Na₄BaP₂ (space group R-3m) by r²SCAN → hole mass (harmonic mean over directions) 0.792 m_e
SrYCuSe3 (space group Cmcm) by HLE16 → hole mass (harmonic mean over directions) 0.738 m_e
Ba₃NiO₄ (space group I4/mmm) by PBEsol (remark: doubtful) → hole mass (harmonic mean over directions) 2.460 m_e
GaAl2B2As5 (space group Imm2) by r²SCAN → hole mass (harmonic mean over directions) 0.250 m_e
In₆GaP₄As₃ (space group R3m) by AK13 → hole mass (harmonic mean over directions) 0.214 m_e
LiAgSO₄ (space group I-4) by PBEsol+U+D3 (remark: doubtful) → hole mass (harmonic mean over directions) 7.045 m_e
BeZn₅S₄Se₂ (space group P3m1) by PBEsol → hole mass (harmonic mean over directions) 0.411 m_e, shear modulus (Hill average) 35.19 GPa, Young's modulus (Hill average) 91.44 GPa, elastic constant C11 124.8 GPa, elastic constant C12 56.06 GPa
K₃Ag₃AsP (space group R3m) by PBEsol → hole mass (harmonic mean over directions) 0.507 m_e, shear modulus (Hill average) 12.14 GPa, Young's modulus (Hill average) 31.79 GPa, highest zone-centre vibration of the computed cell 315.9 cm⁻¹, energy of mixing from K3Ag3P2 and K3Ag3As2 in the R-3m structure 0.954 meV/atom, Poisson's ratio (Hill average) 0.309
magnesium metasilicate (space group Ibam) by r²SCAN → hole mass (harmonic mean over directions) 2.147 m_e
Mg₄Sn₃GeN₈ (space group P1) by r²SCAN → hole mass (harmonic mean over directions) 0.532 m_e, highest zone-centre vibration of the computed cell 711.2 cm⁻¹, energy of mixing from MgGeN2 and MgSnN2 in the Pna21 structure 9.768 meV/atom
NaTlFe₂Te₄ (space group C2) by r²SCAN (remark: doubtful: it relaxed to a cell whose proportions differ from the given one's by over 8%) → hole mass (harmonic mean over directions) 0.647 m_e, largest spin moment on one atom 3.372 μB
Rb₂CdO₂ (space group Ibam) by r²SCAN (remark: doubtful) → hole mass (harmonic mean over directions) 2.996 m_e
Cd₂PbS₂Te (space group I-4m2) by AK13 (remark: doubtful) → hole mass (harmonic mean over directions) 2.213 m_e
RbNaLi₂Se₂ (space group P4mm) by PBEsol → hole mass (harmonic mean over directions) 0.896 m_e, shear modulus (Hill average) 12.48 GPa, Young's modulus (Hill average) 31.65 GPa, elastic constant C11 54.50 GPa, elastic constant C12 5.37 GPa
Ga₂SiSe (space group I-42d) by LDA → hole mass (harmonic mean over directions) 0.168 m_e, shear modulus (Hill average) 35.41 GPa, Young's modulus (Hill average) 90.51 GPa, elastic constant C11 98.84 GPa, elastic constant C12 54.33 GPa
YLiS2 (space group P2/m) by PBEsol → hole mass (harmonic mean over directions) 0.600 m_e
KNa₃H₂O₂Cl₂ (space group Pm) by r2SCAN+D3(BJ) (remark: doubtful) → hole mass (harmonic mean over directions) 5.285 m_e
Na₂HfI₆ (space group R-3) by PBEsol → hole mass (harmonic mean over directions) 0.611 m_e
InGa₅Se₆ (space group Cm) by HSE06+D3(BJ) → hole mass (harmonic mean over directions) 0.489 m_e, energy of mixing from GaSe and InSe in the C2/m structure -0.251 meV/atom
AgCuAl₂Se₄ (space group I-42m) by LDA → hole mass (harmonic mean over directions) 0.237 m_e
MgTlO₆I (space group P312) by LDA → hole mass (harmonic mean over directions) 3.342 m_e, shear modulus (Hill average) 55.21 GPa, Young's modulus (Hill average) 145.9 GPa, elastic constant C11 242.4 GPa, elastic constant C12 111.5 GPa
Pb₆SeSTe₄ (space group C2/m) by HISS → hole mass (harmonic mean over directions) 0.124 m_e, energy of mixing from Pb3SeTe2 and Pb3STe2 in the P-3m1 structure 1.045 meV/atom
LaIrPoO₆ (space group P312) by r²SCAN (remark: doubtful) → hole mass (harmonic mean over directions) 1.552 m_e
AgCr₂BiCl₈ (space group I422) by EV93 (remark: not the ground state; doubtful) → hole mass (harmonic mean over directions) 4.220 m_e